Compound; Symmetry; Theory; Difference between the lowest direct and fundamental band gaps (E_dir − Eg) in DD-r2SCANH [eV]
K2P4S11; P1; DD-r²SCANH; 0.05
SrAs2O6; #193; DD-r²SCANH with spin-orbit coupling; 0.27
Cu2Ti2O5 (copper titanium oxide); #12; DD-r²SCANH with spin-orbit coupling; 0.00
elpasolite BiNaCs2F6; #225; DD-r²SCANH with spin-orbit coupling; 0.40
cadmium tetraphosphide; #14; DD-r²SCANH with spin-orbit coupling; 0.19
Rb5AsO12Cl2; #160; DD-r²SCANH with spin-orbit coupling; 0.00
barium titanium sulfide; #186; DD-r²SCANH with spin-orbit coupling; 0.00
Ba8Hf3Nb4O24 (barium hafnium niobium oxide); #164; DD-r²SCANH with spin-orbit coupling; 0.00